Simulation summary

When Pd substituting for Ni (6-fold site) in Ni2AuSe3 (P-3m1) (1 in 12) is calculated with r2SCAN+rVV10, the substitution energy is -0.05 eV.
We ran r2SCAN+rVV10 on Sc incorporated on the Al sublattice (Sc(Al)) in tau-AlMn (1/16 substitution) (remark: doubtful: it includes the strain energy of another functional's geometry) and found that its substitution energy is 0.96 eV.
When As incorporated on the Bi sublattice (As(Bi)) in Bi2FeO6 (P4_2/mnm, tetragonal) (1/8 substitution) is calculated with LDA (remark: doubtful: it includes the strain energy of another functional's geometry), the substitution energy is -0.84 eV.
When Nb incorporated on the vanadium sublattice (Nb(V)) (site 2 of 3) in Ni3RuV3Si5 (R3m, rhombohedral) (1/9 substitution) is calculated with r2SCAN, the substitution energy is 0.00 eV.
When W substituting for Mg in MgAl2O4 (I41/amd) (1 in 4) is calculated with LDA (remark: doubtful: it includes the strain energy of another functional's geometry), the substitution energy is 9.75 eV.
When Ag incorporated on the In sublattice (Ag(In)) (site 2 of 3) in GaIn3Cu2 (P-4m2, tetragonal) (1/12 substitution) is calculated with MS-B86bl (remark: doubtful: it includes the strain energy of another functional's geometry), the substitution energy is 0.22 eV.
When Zr incorporated on the Ti sublattice (Zr(Ti)) in TiAg2Cs2S4 (P4_2/mcm, tetragonal) (1/4 substitution) is calculated with r2SCAN, the substitution energy is -0.38 eV.
When S incorporated on the Br sublattice (S(Br)) (site 2 of 2) in K2RbSbBr6 (R3, rhombohedral) (1/18 substitution) is calculated with r2SCAN, the substitution energy is 2.25 eV.
We ran r2SCAN on N substituting for O (site 3 of 3) in LiRuPb2O6 (P21/c) (1 in 24) and found that its substitution energy is 3.37 eV.
We ran r2SCAN+SOC on As incorporated on the Ge sublattice (As(Ge)) in La4GeTe3 (Cmmm, orthorhombic) (1/4 substitution) (remark: doubtful: it includes the strain energy of another functional's geometry) and found that its substitution energy is -1.35 eV.
When W substituting for Pb in PbO2 (Pnma) (1 in 8) is calculated with HSE06 (remark: doubtful: the cell isn't fully relaxed), the substitution energy is -5.85 eV.
We ran r2SCAN-L on Hf substituting for Zr (14-fold site) in Zr5Al2Sn (Fmmm) (1 in 20) (remark: doubtful: it includes the strain energy of another functional's geometry) and found that its substitution energy is 0.14 eV.
When As incorporated on the S sublattice (As(S)) in LuLiS2 (R-3m, rhombohedral) (1/14 substitution) is calculated with r2SCAN, the substitution energy is 3.46 eV.
When Te incorporated on the P sublattice (Te(P)) in Fe4MnB2P (Fmmm, orthorhombic) (1/4 substitution) is calculated with PET-OMat-S (machine-learned potential), the substitution energy is 3.22 eV.
We ran r2SCAN on Pt substituting for Co in CoNi3Cu4 (P-4m2) (1 in 4) and found that its substitution energy is -0.54 eV.
We ran PBEsol+D3(BJ) on P incorporated on the Se sublattice (P(Se)) (site 5 of 5) in Ga5In3Se5S3 (P3m1, trigonal) (1/15 substitution) (remark: doubtful: it includes the strain energy of another functional's geometry) and found that its substitution energy is 1.85 eV.